Task: estimate the GGA-PBEsol result for cubic CsPbF₃ [No. 221] (+1% axial strain in the [001] direction).
Answer: elastic strain energy 0.387 meV per atom and uniaxial stress σ (positive in tension) 0.819 GPa

Q: What does LDA give for AgScSSe [No. 9]?
A: The volume is 24.0 Å³/atom.

Q: What does GGA-PBEsol give for ZrWO₅ [No. 107] (remark: doubtful)?
A: The mh* (harmonic average over directions) is 1.497 m₀.

Q: What does GGA-PBE give for ordered In₁.₅Ga₀.₅O₃ [No. 155]?
A: The calculated density is 6.814 g/cm3, the ⟨dNN⟩ is 2.103 Å, the cell parameter a is 5.455 Å and the lattice parameter c is 28.95 Å.

Task: estimate the r²SCAN result for AlCu [No. 123] (under biaxial strain of +2.25% in the (001) plane, other dimensions fixed).
Answer: mean density of states in a window of roughly ±0.2 eV centred on EF 0.301 states/eV per atom, Fermi-surface average of vF 9.337 10⁵ m/s and mean in-plane stress (negative in compression) 5.888 GPa

Task: estimate the LDA result for a sheet of Mo2SSe3 (remark: doubtful).
Answer: electron affinity 3.73 eV

Q: What does GGA-PBEsol give for Ti₂VCN₂ [No. 5] (Imm2-ordered)?
A: The calculated density is 5.629 g/cm3 and the ⟨dNN⟩ is 2.069 Å.

Task: estimate the PBE+D3(BJ) result for ScB₅N₆ [No. 187].
Answer: mean density of states in a window of roughly ±0.4 eV centred on EF 0.123 states/eV per atom

Q: What does GGA-PBEsol give for ordered TiSi₀.₆₂₅Ge₀.₃₇₅ [No. 6] ((001)-plane biaxial strain: +1%)?
A: The cell parameter a is 8.469 Å, the unit-cell parameter b is 3.644 Å, the lattice parameter c is 8.628 Å, the calculated density is 5.193 g/cm3, the ⟨dNN⟩ is 2.615 Å and the shortest Si–X distance (X in the first shell) is 2.591 Å.

Task: estimate the vdW-DF-cx result for ZrMn₄Al₈ [No. 139] (under 2 GPa).
Answer: volume 13.9 Å³/atom

Task: estimate the PET-OMAD-S (machine-learned potential) result for AgInPBr [P2/m].
Answer: VRH shear modulus G 17.48 GPa and VRH Young's modulus 47.85 GPa

Q: What does PET-MAD-S 1.6 (machine-learned potential) give for Na₆SbBi [No. 187]?
A: The bulk modulus B is 20 GPa.